Computed values

According to RPBE//rev-vdW-DF2, the reaction SiO* → O* + Si* on Al/Ir-terminated IrAl(110) (remark: a pose that displaces a surface atom is lower; only an estimate, as no saddle converged) has an activation energy from the adsorbed reactant of 0.81 eV.
According to r2SCAN+rVV10//rev-vdW-DF2, H loss from cyclo[CH(CH₂CH₃)CH₂CH₂CH₂CH₂]* to the surface, giving cyclo[C(CH₂CH₃)CH₂CH₂CH₂CH₂]* + H*, on Ir(211) (remark: the same calculation in rev-vdW-DF2 missed its lab check) has an activation energy from the adsorbed reactant of 0.33 eV and a transition-state energy referenced to the vapor-phase reactant of -0.92 eV.
According to RPBE//rev-vdW-DF2, the reaction Ru(PhEt)(chd)* → Ru(cyclo[CH2CHCHCHCHCH])(PhEt)* + H* on Ru(0001) precovered with 7.5 O per nm² (1.59 nm² cell, PhEt: ethylbenzene, chd: 1,3-cyclohexadiene) (remark: the reactant is unbound in this method, so this means little; the top lies below the separated reactants or products) has an activation energy from the adsorbed reactant of -0.24 eV.
At the RPBE//rev-vdW-DF2 level, the reaction Ti(NH3)I2* → TiI2* + NH3* on N/Ti-terminated TiN(100) shows an activation energy from the adsorbed reactant of 0.29 eV.
At the RPBE//rev-vdW-DF2 level, the SiH₃CH₃_ads → SiH₂CH₃_ads + H_ads step on the Ru/Si-terminated surface of CsCl-type RuSi(110) (remark: it probably has a faster way to split) shows an activation energy from the adsorbed reactant of 0.40 eV and a transition-state energy referenced to the vapor-phase reactant of -0.48 eV.
According to optB88-vdW//rev-vdW-DF2, the reaction MoH2* → MoH* + H* on Si-terminated tetragonal MoSi2(112) (remark: the same calculation in rev-vdW-DF2 missed its lab check; the barrier may be too low, as DFT didn't follow the whole path) has an activation energy from the adsorbed reactant of 0.63 eV.
According to RPBE//rev-vdW-DF2, the reaction W((CH3)3CN)* → W(CH3C(CH2)(CH3)N)* + H* on W(110) (remark: a bond is so stretched that an adsorbate may be little more than its pieces; a ligand is bound by another atom than usual; the barrier may be far too high, as the path may not begin at the reactant's lowest pose) has an activation energy from the adsorbed reactant of 1.32 eV.
At the r2SCAN+rVV10//rev-vdW-DF2 level, the reaction SiBr3I* → SiBr3* + I* on Si-terminated C54-TiSi2(111) (remark: the same calculation in rev-vdW-DF2 missed its lab check) shows an activation energy from the adsorbed reactant of 0.24 eV and a transition-state energy referenced to the vapor-phase reactant of -0.27 eV.
At the rev-vdW-DF2 level, the reaction Ni(EtCp)2* → Ni(EtCp)* + (EtCp)* on Al/Ni-terminated NiAl(110) (remark: this method missed its lab check; the saddle is mainly another motion than the bond's breaking) shows an activation energy from the adsorbed reactant of 0.75 eV and a transition-state energy referenced to the vapor-phase reactant of -0.28 eV.
According to RPBE//rev-vdW-DF2, the reaction Mo(NH)(CO)4* → Mo(CO)4* + NH* on Mo/N-terminated β-Mo2N(001) has an activation energy from the adsorbed reactant of 0.64 eV.
According to rev-vdW-DF2, the reaction CH3N(CH)CH* → CH3NCH* + CH* on Ni(111) (remark: this method missed its lab check) has an activation energy from the adsorbed reactant of 0.61 eV.
According to optB88-vdW//rev-vdW-DF2, the reaction SiH* → H* + Si* on Si-terminated CoSi2(111) (remark: the same calculation in rev-vdW-DF2 missed its lab check) has an activation energy from the adsorbed reactant of 0.84 eV.
At the rev-vdW-DF2 level, the reaction OCHNCHO* → CHNCHO* + O* on Cu(111) (remark: this method missed its lab check) shows an activation energy from the adsorbed reactant of 2.29 eV.
At the r2SCAN+rVV10//rev-vdW-DF2 level, the reaction CpH* → (Cp)* + H* on Al-terminated γ-TiAl(110) (remark: the same calculation in rev-vdW-DF2 missed its lab check; the slab's lower magnetic state isn't used) shows an activation energy from the adsorbed reactant of 0.68 eV and a transition-state energy referenced to the vapor-phase reactant of 0.01 eV.
According to RPBE//rev-vdW-DF2, the reaction SiI2* → SiI* + I* on Si-terminated IrSi(011) (axes b < a < c) has an activation energy from the adsorbed reactant of 0.20 eV and a transition-state energy referenced to the vapor-phase reactant of -2.16 eV.
At the RPBE//rev-vdW-DF2 level, Ta(NH₂)Br* dissociation to Ta(NH₂)* + Br* over ε-TaN(101̄1) with N termination shows an activation energy from the adsorbed reactant of 0.70 eV.
At the rev-vdW-DF2 level, scission of surface-bound Al(CH₃)Cl₂ into surface-bound AlCl₂ and CH₃ on Mo(321) (remark: this method missed its lab check) shows an activation energy from the adsorbed reactant of 0.36 eV and a transition-state energy referenced to the vapor-phase reactant of -2.76 eV.
According to optB88-vdW//rev-vdW-DF2, the reaction SiHCl3* → SiCl3* + H* on Co/Si-terminated CoSi(100) precovered with 7.7 O per nm² (1.17 nm² cell) (remark: the same calculation in rev-vdW-DF2 missed its lab check on clean surfaces' barriers; the surface itself rearranges; the layer rearranges into a lower form than its reference; an adsorbed state may be short-lived; it may split as it lands; the layer has a lower arrangement that the search missed; counts from the reactant's rearranged layer; the barrier may be too low, as DFT didn't follow the whole path) has an activation energy from the adsorbed reactant of 0.34 eV.
At the r2SCAN+rVV10//rev-vdW-DF2 level, the reaction CHNH2* → NH2* + CH* on Si-terminated NiSi2(111) (remark: the same calculation in rev-vdW-DF2 missed its lab check) shows an activation energy from the adsorbed reactant of 1.19 eV.
According to RPBE//rev-vdW-DF2, bond scission in adsorbed SiH₃ yielding SiH₂* + H* on the Ni/Si termination of NiSi(010) (Miller indices for b < a < c) (remark: a pose with a barely broken bond is lower) has an activation energy from the adsorbed reactant of 0.47 eV.
According to RPBE//rev-vdW-DF2, dissociation of adsorbed AlHBr into AlH* and Br* on Al-terminated Al₃Ti(110) has an activation energy from the adsorbed reactant of 0.29 eV.
At the RPBE//rev-vdW-DF2 level, CHNH* ⟶ HCN* + H* at the Si-terminated (011) facet of PtSi (lattice constants b < a < c) shows an activation energy from the adsorbed reactant of 1.19 eV.
According to RPBE//rev-vdW-DF2, *CH₃C(N)NH₂ → *CH₃C(N)NH + *H over Co(0001) has an activation energy from the adsorbed reactant of 1.31 eV.
At the optB88-vdW//rev-vdW-DF2 level, the reaction Ru(acac)3* → Ru(CH3C(O)CC(CH3)O)(acac)2* + H* on Al-terminated RuAl(100) (acac: acetylacetonate) (remark: the same calculation in rev-vdW-DF2 missed its lab check; a much lower path may exist) shows an activation energy from the adsorbed reactant of 2.04 eV and a transition-state energy referenced to the vapor-phase reactant of -1.81 eV.
According to RPBE//rev-vdW-DF2, dissociation of adsorbed SiHI into SiI* and H* on Si-terminated NbSi₂(101̄2) has an activation energy from the adsorbed reactant of 0.02 eV.
At the optB88-vdW//rev-vdW-DF2 level, the surface reaction Al(N(CH₃)₂)3Cl(ads) → Al(N(CH₃)₂)3(ads) + Cl(ads) on Al₃Ta(110) with Al termination (remark: the same calculation in rev-vdW-DF2 missed its lab check) shows an activation energy from the adsorbed reactant of 0.74 eV.
According to rev-vdW-DF2, H loss from cyclo[CCHCHCHCHCH]* to the surface, giving cyclo[CCCHCHCHCH]* + H*, on Rh(211) (remark: this method missed its lab check) has an activation energy from the adsorbed reactant of 0.75 eV.
According to r2SCAN+rVV10//rev-vdW-DF2, the reaction AlH(CH3)* → AlH* + CH3* on Al/Co-terminated CoAl(110) (remark: the same calculation in rev-vdW-DF2 missed its lab check; the slab's lower magnetic state isn't used) has an activation energy from the adsorbed reactant of 1.82 eV.
According to r2SCAN+rVV10//rev-vdW-DF2, the reaction Cu(iPr-amd)* → Cu(CH3CH(CH2)NC(CH3)NCH(CH3)CH3)* + H* on Al-terminated θ-CuAl2(001) precovered with 3.8 CH3 per nm² (1.83 nm² cell, iPr-amd: N,N'-diisopropylacetamidinate) (remark: the same calculation in rev-vdW-DF2 missed its lab check on clean surfaces' barriers; the surface itself rearranges; the layer rearranges into a lower form than its reference; the search may have missed a lower arrangement of the layer) has an activation energy from the adsorbed reactant of 1.88 eV.
At the optB88-vdW//rev-vdW-DF2 level, the reaction CHCHCHC* → C2H2* + CHC* on Al/Rh-terminated RhAl(110) (remark: the same calculation in rev-vdW-DF2 missed its lab check; a much lower path may exist) shows an activation energy from the adsorbed reactant of 1.43 eV.
According to optB88-vdW//rev-vdW-DF2, the elementary step CH₃CCHCCH₃* → CH₃CCHCCH₂* + H* at the Al/Sc-terminated (111) surface of Al₃Sc (remark: the same calculation in rev-vdW-DF2 missed its lab check) has an activation energy from the adsorbed reactant of 0.95 eV.
At the rev-vdW-DF2 level, the dissociation of cyclo[CH(SiCl)CHCHCHCH]* into cyclo[CH(Si)CHCHCHCH]* and Cl* on the Si-terminated (011) surface of MnP-type RhSi (axes b < a < c) (remark: this method missed its lab check) shows an activation energy from the adsorbed reactant of 0.24 eV.